Simulation summary

crystal	space group	case	theory	remark	result
NaCa2AsO	P4/mmm, no. 123	-	mBJ	-	harmonic average of the effective mass of holes over crystal directions 0.312 m0
Ba2Cu2SSe2	C2/m	-	PBEsol	doubtful	static dielectric constant ε_0 18.4
YMoN3	Ama2	+0.75% biaxial strain in the (010) plane	r2SCAN	without LO-TO splitting	highest-frequency Γ mode without LO–TO splitting 926 cm⁻¹
BaHfAs2O8	C2/m, no. 12	at 8 GPa	r2SCAN	-	volume per atom 13.7 Å^3/atom
CsRbAl2S4	C2	-	PBEsol	-	static dielectric constant ε_0 8.7
3R-NbS2	R3m	+1% biaxial strain in the (0001) plane, other dimensions held	OFR2	-	DOS near E_F (about ±0.2 eV) 1.000 states/eV per atom; mean Fermi speed 2.030 10⁵ m/s
Ba2PtCuSb2	P-6m2, no. 187	-	PBEsol	-	elastic stiffness constant C33 73.47 GPa; elastic stiffness constant C44 27.07 GPa; direction-averaged ω_p 3.136 eV; free-carrier plasma energy in the ab plane 3.830 eV; c-axis unscreened plasma energy 0.410 eV; bulk resistivity × MFP, directional mean 31.66 10⁻¹⁶ Ω m²
MgFePt2	P4/mmm, no. 123	+1% (001) biaxial strain	revTPSS	-	DOS near E_F (about ±0.2 eV) 0.498 states/eV per atom; mean Fermi speed 5.140 10⁵ m/s; spin polarization near E_F -51.27 %; maximum local spin moment 3.093 μ_B; strain energy 2.030 meV atom⁻¹; half-trace of the in-plane stress tensor (compression negative) 2.318 GPa
KAgO	P4/nmm, no. 129	-	HSE06	-	theoretical E_g^dir 1.167 eV
SiGeC2	Ama2, no. 40	-	HSE06	-	DOS near E_F (about ±0.4 eV) 0.191 states/eV per atom; highest Gamma-point phonon wavenumber of the calculated cell 1265 cm⁻¹
Ag4Cl3Br	I-42m, no. 121	+1.5% uniaxial deformation along [001]	r2SCAN+D3(BJ)-ATM	-	mean high-frequency relative permittivity 3.679; polarization-averaged long-wavelength refractive index 1.918
Al2PAsO8	Cmmm, no. 65	+3.6% [001]/[100] shear strain	PET-MAD-S 1.6 (machine-learned potential)	without LO-TO splitting	highest-frequency Γ mode without LO–TO splitting 888 cm⁻¹
Hf2ZrCN2	P3m1, no. 156	+3% uniaxial deformation along [11-20]	SCAN+rVV10	-	volume per atom 12.1 Å^3/atom
B19 MoRh	Pmma, no. 51	+4.5% [100]/[001] shear strain	r2SCAN	without LO-TO splitting	highest-frequency Γ mode without LO–TO splitting 237 cm⁻¹
BaCaCdTe3	Cmcm, no. 63	-	LDA	-	theoretical bandgap 1.41 eV
Ni3In2Ge	P6/mmm, no. 191	-2.4% (11-20) biaxial strain	TM	-	DOS near E_F (about ±0.2 eV) 0.537 states/eV per atom